Task: estimate the DFT (LDA) result for 2H-WS2 (P63/mmc) (-0.75% biaxial strain in the (0001) plane).
Answer: ΔE vs. the undeformed cell 1.919 meV per atom and average of the two in-plane principal stresses (tension taken as positive) -2.420 GPa

Q: What does r2SCAN-L give for orthorhombic Ba4BiAsO8 (Cmmm) (+1.5% uniaxial strain along [100])?
A: The ΔE vs. the undeformed cell is 1.264 meV per atom and the uniaxial stress σ (positive in tension) is 1.817 GPa.

Q: What does DFT-PBEsol give for BaSr5SSe3Te2 (Cm) (-2.4% uniaxial strain along [100], other dimensions held)?
A: The ΔE vs. the undeformed cell is 5.747 meV per atom and the uniaxial stress σ (positive in tension) is -2.505 GPa.

Q: What does rVV10 give for trigonal W2S3Te (P3m1) (-1% uniaxial strain along [11-20])?
A: The ΔE vs. the undeformed cell is 1.226 meV per atom and the uniaxial stress σ (positive in tension) is -1.954 GPa.

Task: estimate the PET-OMAD-S (machine-learned potential) result for WZ InP (-3% biaxial strain in the (10-10) plane).
Answer: ΔE vs. the undeformed cell 16.79 meV per atom and average of the two in-plane principal stresses (tension taken as positive) -3.601 GPa

Task: estimate the WC result for rock-salt BaTe (Fm-3m) (-0.75% biaxial strain in the (001) plane).
Answer: ΔE vs. the undeformed cell 1.377 meV per atom and average of the two in-plane principal stresses (tension taken as positive) -0.693 GPa

Task: estimate the Tersoff (force field) result for zinc-blende SiGe (F-43m) (+1.2% biaxial strain in the (110) plane).
Answer: ΔE vs. the undeformed cell 3.562 meV per atom and average of the two in-plane principal stresses (tension taken as positive) 2.193 GPa

Q: What does DFT-PBEsol give for trigonal GeSi10C (P3m1) (+1.5% biaxial strain in the (11-20) plane)?
A: The ΔE vs. the undeformed cell is 5.090 meV per atom and the average of the two in-plane principal stresses (tension taken as positive) is 2.974 GPa.

Task: estimate the PET-OMat-S (machine-learned potential) result for Rh (P63/mmc) (+1% biaxial strain in the (0001) plane).
Answer: ΔE vs. the undeformed cell 3.932 meV per atom and average of the two in-plane principal stresses (tension taken as positive) 4.368 GPa

Task: estimate the PET-OMat-S (machine-learned potential) result for monoclinic Rb2HfBr4I2 (C2/m) (+2.4% uniaxial strain along [010], other dimensions held).
Answer: ΔE vs. the undeformed cell 0.871 meV per atom and uniaxial stress σ (positive in tension) 0.263 GPa

Task: estimate the PET-OMAD-S (machine-learned potential) result for Co2PtNiAlSi (I212121) (-1.5% biaxial strain in the (100) plane).
Answer: ΔE vs. the undeformed cell 4.604 meV per atom and average of the two in-plane principal stresses (tension taken as positive) -3.752 GPa

Task: estimate the DFT-r2SCAN result for Ba2LuPO6 (Fm-3m) (+0.8% biaxial strain in the (001) plane).
Answer: ΔE vs. the undeformed cell 1.569 meV per atom and average of the two in-plane principal stresses (tension taken as positive) 2.449 GPa

Task: estimate the SevenNet-0 (machine-learned potential) result for tetragonal BeLiVO4 (I-4) (+1.5% biaxial strain in the (100) plane).
Answer: ΔE vs. the undeformed cell 1.514 meV per atom and average of the two in-plane principal stresses (tension taken as positive) 1.392 GPa

Q: What does DFT-r2SCAN give for wurtzite InSb (+1.5% uniaxial strain along [0001], other dimensions held)?
A: The ΔE vs. the undeformed cell is 2.043 meV per atom and the uniaxial stress σ (positive in tension) is 1.229 GPa.

Q: What does PET-MAD-S 1.6+D3(BJ) (machine-learned potential) give for tetragonal GaAlN2 (P4/mmm) (-3% uniaxial strain along [100])?
A: The ΔE vs. the undeformed cell is 12.94 meV per atom and the uniaxial stress σ (positive in tension) is -16.38 GPa.

Q: What does DFT-r2SCAN give for Zn2GeTe4 (I-42m) (-0.75% uniaxial strain along [100])?
A: The ΔE vs. the undeformed cell is 0.184 meV per atom and the uniaxial stress σ (positive in tension) is -0.252 GPa.